formula  symmetry  method  remark  E<sub>f</sub> [eV/atom]
Ga7AlSb3As5  Cm  DFT-PBEsol  -  -0.22
In6GaSb7  R3m  DFT-PBEsol  doubtful: it includes the strain energy of another functional's geometry  -0.06
AlBNSb  No. 8  r²SCAN+rVV10  -  -0.21
Mg<sub>4</sub>GdZn<sub>2</sub>Al<sub>6</sub>  No. 71  PBE+U  -  -0.04
MgZrO3  C2/m  DFT-PBE  -  -2.97
Sc2Ge3Se6  R3m  DFT-PBEsol  doubtful: it includes the strain energy of another functional's geometry  -0.86
InTiO<sub>3</sub>  No. 221  DFT-r2SCAN  -  -2.28
YFe<sub>3</sub>GaBi  No. 187  DFT-PBE  not the ground state; doubtful: it includes the strain energy of another functional's geometry  0.00
Li<sub>2</sub>ScNbRh<sub>4</sub>  No. 166  PET-OMat-S (machine-learned potential)  -  -0.53
RhNi<sub>2</sub>Ag  No. 156  PET-OMat-S (machine-learned potential)  -  0.20
NbW4MoC6  P-6m2  DFT-PBEsol  -  -0.23
HfTiS<sub>4</sub>  No. 11  SCAN  doubtful: it includes the strain energy of another functional's geometry  -1.57
RuIrCu2Al5  Pmm2  PET-OMat-S (machine-learned potential)  -  -0.06
InAlPAs  No. 160  DFT-PBEsol  -  -0.33
InBSF<sub>4</sub>  No. 216  SevenNet-0 (machine-learned potential)  -  -1.84
TaVN  No. 129  PET-OMAD-S (machine-learned potential)  -  -1.02